amorphous SiO2 with 4.1 OH per nm², MoO2Cl2 adsorbed on a full inhibitor layer of acetylacetone (enol) (bound by Hacac → C5H7O2* + H*; 0.7 per nm²), 1.45 nm² cell
functional: transition-state theory on r2SCAN+rVV10
remark: not checked against measurements; one patch of a glass that a learned potential made; the slab has a lower form; with estimated vibrations
activation energy for molecular desorption from the Arrhenius equation at 400 °C: 0.78 eV
log10 A (s⁻¹), molecular desorption, 400 °C: 16.4
log10(k_des/s⁻¹) for molecular desorption at 250 °C: 8.9
log10(k_des/s⁻¹) for molecular desorption at 400 °C: 10.6
log10(k_des/s⁻¹) for molecular desorption at 550 °C: 11.6

nickel monoaluminide in Pm3̄m, P substituting for Ni
functional: GGA-PBEsol
remark: not checked against measurements
E_f − E_f,min for P sites, Ni-rich limit bounded by zero native defect formation energy: 2.27 eV
E_f − E_f,min for P sites, Al-rich limit bounded by zero native defect formation energy: 0.28 eV
formation energy above that of the most favorable P site, for chemical potentials at the middle of their allowed range: 1.27 eV

SiO₂ (amorphous, Si:OH = 6:1, model formula Si₃₆O₇₅H₆), reaction Si-O + H2 → Si-H + H-O of one molecule with one Si-O bond, one bond selected for low E_product, r = 1.63 Å, θ(Si–O–Si) = 125°, nearest neighbors of attacked Si: 4 O, of leaving O: 2 Si
functional: rev-vdW-DF2 on r2SCAN+rVV10 geometries
remark: barely checked against measurements; the glass is a bond-switching model; probably about 0.2 eV too low, to judge by coupled cluster on molecules
energy of the transition state with respect to the separated reactants (free molecule and glass): 2.47 eV
E_TS − E(lowest state of the molecule beside the bond): 2.22 eV

monolayer MoS2, after adsorbing 11.5 F per nm², removal of one surface atom as SF4(g), 1.40 nm² cell
functional: rev-vdW-DF2//r2SCAN+rVV10
remark: not checked against measurements; a rebuilt layer, which a real surface needn't reach; an upper bound; its electronic state is in doubt
E_rem, lowest value among the sites found, any ligands sourced from the surface: 10.16 eV

LaPdHg in P-62m, r2SCAN structure
functional: GGA-PBEsol
Sharvin conductance per unit area through the (0001) plane: 0.532 ×10¹⁵ S/m²
Sharvin conductance per unit area through the (101̄0) plane: 0.362 ×10¹⁵ S/m²
Sharvin conductance per unit area through the (112̄0) plane: 0.364 ×10¹⁵ S/m²
Sharvin conductance per unit area through the (101̄1) plane: 0.509 ×10¹⁵ S/m²

Ti2N in P42/mnm, Pt migration by the vacancy mechanism, on Ti's site, paired with a vacancy of Ti, rich limits set by the pure elements or spontaneous vacancies, ignoring other compounds
functional: RPBE on r2SCAN geometries
remark: the same calculation in r2SCAN missed its lab check; diffusion in real samples may be far faster
activation energy of diffusion with equilibrium vacancies, Ti-rich: 4.97 eV
activation energy of diffusion with equilibrium vacancies, N-rich: 3.19 eV

CoCp(CO)2 adsorbed on fluorinated α-Al2O3(0001), with 15.3 bridging F per nm², non-dissociative adsorption, θ = 0.73 nm⁻²
functional: rev-vdW-DF2//r2SCAN+rVV10
remark: not checked against measurements
adsorbate binding energy E_b (more negative = stronger binding): -0.39 eV

hydroxylated m-ZrO₂(1̄11) at a bridging OH coverage of 4.5 nm⁻², reacted H2O2 (split into HO2 (on Zr) and H (on O)), at a coverage of 0.75/nm²
functional: r2SCAN on r2SCAN+rVV10 geometries
remark: other products may be lower
adsorbate-induced vacuum level shift relative to the adsorbate-free surface: -0.17 eV

diamond cubic Si in Fd-3m, interstitial Ge, charge +1, spin 1/2, about C3v symmetry, nucleus: Ge with 7 Si at 2.46 to 2.71 Å, part of the defect and with the most spin
functional: PBEsol on HSE06 geometries
remark: this charge is never the stable one; probably depends on the cell's size; the isotropic part lacks core polarization
isotropic ⁷³Ge hyperfine constant: -3.27 MHz
uniaxial part (A∥ − A_iso)/2 of the Ge-73 hyperfine tensor: -6.21 MHz

Zr7P4 in C2/m
functional: rev-vdW-DF2
remark: not checked against measurements
harmonic Gibbs free energy of formation at 200 °C from solid Zr and black phosphorus: -1.195 eV per atom
harmonic Gibbs free energy of formation at 300 °C from solid Zr and black phosphorus: -1.188 eV per atom
harmonic Gibbs free energy of formation at 400 °C from solid Zr and black phosphorus: -1.182 eV per atom

cobalt monosilicide in P2₁3, H interstitial defect
functional: r²SCAN
relaxation volume in a 216-site supercell: 2.6 Å³
nearest defect atom–Co distance: 1.65 Å
Bader charge on the H point-defect atom: -0.28 e

monoclinic (P21/c) HfO2 with Ni on 6.25% of the cation sites and compensating vacancies on 3.12% of the O sites, stress-free, one quasi-random Hf30Ni2O62 cell
functional: HSE
one third of the trace of the static dielectric tensor at fixed strain: 16.3
minimum principal static dielectric constant (clamped, constant strain): 14.0
intermediate principal component of the static permittivity tensor (clamped): 16.9
maximum principal static dielectric constant, strain-clamped: 18.0

(101̄0) face of AlN whose topmost Al atoms each carry one NH₂ and whose topmost N atoms each carry one H, band of the bend of NH bonded to Al and Hf (the higher in wavenumber of 2 such; one mode per cell) at the reacting site after the step N-H* + HfCl4 → N-HfCl3* + HCl, computational cell 0.9 nm² in area
functional: r2SCAN+rVV10
remark: not checked against measurements; noisy force constants; the product may have lower forms
absolute IR intensity A per cell (E-field perpendicular to the surface): 86 km/mol

gas-phase dissociation c-C3H6 → C3H5 (SMILES [CH]1CC1) + H, parent molecule: cyclopropane
functional: ωB97M-V//ωB97X-D3(BJ)
remark: not checked against measurements
0 K bond dissociation energy: 4.61 eV

gas-phase reaction Si(OCH3)3(CH2CH2CH3) + SiH(OSiH3)3 → SiH(OCH3)2(CH2CH2CH3) + Si(OCH3)(OSiH3)3, second reactant: a molecular model of a hydride; surface modeled: silica
functional: ωB97M-V//ωB97X-D3(BJ)
Eckart tunnelling correction κ for the highest-energy TS at 100 °C: 1
Eckart tunnelling correction κ for the highest-energy TS at 200 °C: 1
Eckart tunnelling correction κ for the highest-energy TS at 300 °C: 1
Eckart tunnelling correction κ for the highest-energy TS at 400 °C: 1

CHCHCHCHCHO* + O* → CCHCHCHCHO* + OH* step on the (111) surface of Ni
functional: r2SCAN+rVV10//rev-vdW-DF2
remark: the same calculation in rev-vdW-DF2 missed its lab check
barrier height from the separately adsorbed reactants: 1.29 eV

Ca1 P2 Ru2 in I4/mmm, geometry optimized at the r²SCAN level
functional: HSE
Sharvin conductance per unit area through the (001) plane: 0.469 ×10¹⁵ S/m²
Sharvin conductance per unit area through the (100) plane: 0.370 ×10¹⁵ S/m²
Sharvin conductance per unit area through the (110) plane: 0.351 ×10¹⁵ S/m²
Sharvin conductance per unit area through the (101) plane: 0.384 ×10¹⁵ S/m²
Sharvin conductance per unit area through the (111) plane: 0.362 ×10¹⁵ S/m²

the reaction CF2C(O)CHC(CF3)O* → CF2C(O)CHC(CF2)O* + F* on Cu(111)
functional: rev-vdW-DF2
remark: not checked against measurements
reaction energy relative to isolated adsorbed species, without coadsorbate interactions: 0.28 eV

detachment of the C(CHCH₃)CHCHCHCHCH ring from Ru(cyclo[C(CHCH₃)CHCHCHCHCH])(CH₂CHCHCH₂)* on Ru(101̄1), with the ring and Ru(CH₂CHCHCH₂) both remaining adsorbed
functional: harmonic transition-state theory on r2SCAN+rVV10//rev-vdW-DF2
remark: the same calculation in rev-vdW-DF2 missed its lab check on barriers; a bond is so stretched that an adsorbate may be little more than its pieces; no saddle, and the path may rise further
200 °C forward rate constant, log10(k/s⁻¹): 11.8
300 °C forward rate constant, log10(k/s⁻¹): 12.0
400 °C forward rate constant, log10(k/s⁻¹): 12.1

surface reaction CpAl(N(CH₃)₂)2(ads) → CpAl(N(CH₃)₂)(ads) + N(CH₃)₂(ads) on Al/Sc-terminated Al₃Sc(111)
functional: harmonic transition-state theory on optB88-vdW//rev-vdW-DF2
remark: the same calculation in rev-vdW-DF2 missed its lab check on barriers
200 °C forward rate constant, log10(k/s⁻¹): 7.0
300 °C forward rate constant, log10(k/s⁻¹): 8.1
400 °C forward rate constant, log10(k/s⁻¹): 8.9
log₁₀(k_−1/s⁻¹), reverse step, per site with θ = 1 for each reacting adsorbate, T = 300 °C: 6.3
log10 of the reaction probability per gas-surface collision at 300 °C: 0.0

a Si dangling bond (backed by two Si and one O) near the interface of HfO2/SiO2 on Si(001), 0.5 Å into the Si from interface 4, the lower (001) face of Si against SiO2, total charge +1, reaction: Si-H + H in a bond of the channel → bare Si + H2
functional: HSE
remark: one path at one site in one model; this method missed its lab check
activation barrier in the forward direction: 1.23 eV
activation energy for the reverse reaction, E_a,r: 0.85 eV
total-energy change from initial to final state: 0.38 eV

non-crystalline Al₃Y, prepared by the melt-quenching technique
functional: r2SCAN on PBEsol geometries
remark: a learned potential made the glass
rough fraction of the site-projected N(E_F) on Al sites: 31 %
rough fraction of the site-projected N(E_F) on Y sites: 69 %

reaction Mo(C6H6)* → Mo(cyclo[CCHCHCHCHCH])* + H* on Mo(321)
functional: rev-vdW-DF2
remark: this method puts whole depositions too far uphill
reaction energy relative to isolated adsorbed species, without coadsorbate interactions: -0.37 eV

C-type yttria, interstitial O, charge -1, spin 1/2, about C1 symmetry, nucleus: Y with 7 O at 2.26 to 2.38 Å, 2.26 Å from the atom with the most spin, mean of 2 alike
functional: r2SCAN on HSE06 geometries
remark: this charge is never the stable one
site spin magnetisation (Voronoi-cell integration): -0.007 electrons